DFT results

rhombohedral Ca$_{4}$Ce$_{4}$Al$_{4}$Ge$_{3}$SiO$_{24}$ (R3, No. 146); r²SCAN+U; rigidity modulus: 108 GPa; Young's modulus: 276 GPa
orthorhombic DyGaO$_{3}$ (dysprosium orthogallate) (Fddd, No. 70); r²SCAN, with faces that a learned potential relaxed and DFT didn't; nanoparticle formation energy ΔE$_{f}$ at a size of 5 nm, using slab models relaxed only with a machine-learned interatomic potential: -2.874 eV per atom
hexagonal Cr$_{4}$C$_{3}$N (P$\bar{6}$m2, No. 187); r²SCAN; rigidity modulus: 285 GPa; Young's modulus: 680 GPa
LiPt2Zn (Fm-3m); r²SCAN; rigidity modulus: 60 GPa; Young's modulus: 161 GPa
tetragonal Ba$_{4}$ZnInNb$_{2}$O$_{12}$ (P4/mmm, No. 123), neutral vacant O site; r²SCAN; change in total supercell magnetisation on introducing a vacancy: -3.13 Bohr magnetons
ScHf8Sn3B12 (P-3m1), (0001) surface; the study of adsorption in HSE06+D4 (starting from r²SCAN's structures); E$_{ads}$ of CO (HSE06+D4): -0.92 eV
orthorhombic TaW$_{2}$Si$_{6}$ (C222, No. 21); r²SCAN+rVV10; rigidity modulus: 172 GPa; Young's modulus: 411 GPa
monoclinic Si$_{3}$O$_{3}$N$_{2}$ (Cc, No. 9), (100) facet; r²SCAN; surface energy: 2.57 J/m²